r2SCAN+rVV10 run on ordered Mg0.125Cd0.875Te (space group No. 216) finished: static dielectric constant κ = 10
r2SCAN+rVV10 run on MoKOCl5 (space group No. 12), (110) face finished: γ_surf = 0.1 J/m^2
PBE0 run on NbZrAcO6 (space group No. 12) finished: theoretical energy gap = 6.1 eV
DFT-r2SCAN run on Li8ZrW6N12 (space group C2/m), temperature: 300 finished: c-axis phonon thermal conductivity κ_ph at T = 300 K (Boltzmann transport equation, r²SCAN meta-GGA) = 6.47 W/(m K)
DFT-HSE06 run on HgAl2SiAs4 (space group I-42m) finished: theoretical energy gap = 1.9 eV
DFT-HSE06 run on BiBaKTeO6 (space group No. 146) finished: theoretical min. direct gap = 3.81 eV
DFT-HSE06 run on YI3 (space group R-3c) finished: theoretical energy gap = 3.5 eV
r2SCAN+U, with HSE06's ε∞ run on SrMn(CO3)2 (space group P63/m) finished: highest optical phonon frequency for q → 0 including the nonanalytic term = 1569 cm⁻¹, dielectric factor 1/ε∞ − 1/ε0 in the Fröhlich coupling = 0.258
r2SCAN, for the best-conducting or the mean polarisation run on AlLa2I2 (space group No. 164) finished: ħω at interband Im ε = 1 (best-conducting or mean polarization) = 0.44 eV
DFT-r2SCAN run on Zn14Cu3Ca2 (space group No. 166) finished: formation energy per atom = -0.2 eV atom⁻¹
DFT-PBEsol run on MoTi2C2O (space group No. 194) finished: K_0 = 285 GPa
Boltzmann equation in r2SCAN+rVV10 run on VSbO3 (space group No. 148), temperature: 300 (remark: without scattering by spins) finished: isotropic average of the lattice thermal conductivity tensor at 300 K (Boltzmann transport, r2SCAN meta-GGA) = 17.55 W/(m K)
phonons alone in r2SCAN, at 300 K run on Be4NbSc3Si4 (space group No. 164), spin-orbit: if heavy finished: phonon-limited electrical resistivity at 300 K (r2SCAN, including any spin-orbit correction) = 29.07 μΩ-cm, electron mean free path λ at 300 K (r2SCAN, with any SOC correction) = 7.5 nm
DFT-r2SCAN run on AgPdLi2 (space group No. 225) finished: formation energy per atom = -0.3 eV atom⁻¹
r2SCAN+U run on NbTiO3N (space group No. 12) finished: theoretical energy gap = 2.0 eV
DFT-r2SCAN run on Zr5Al3C7 (space group P3m1) finished: modulus of rigidity = 162 GPa, tensile modulus = 386 GPa